Formula, Symmetry, Case, Method, Remark, a_iso(⁶⁷Zn) [MHz], Axial hyperfine parameter b(⁶⁷Zn) (where A∥ = a + 2b) [MHz]
wurtzite ZnO, P63mc, "Ag on Zn's site next to a vacancy of O, charge 0, spin 1/2, about Cs symmetry, nucleus: Zn with 3 O at 1.94 to 1.95 Å, 2.77 Å from the atom with the most spin, mean of 2 alike", HSE06, this charge is never the stable one; the isotropic part lacks core polarization, 71.3, 6.48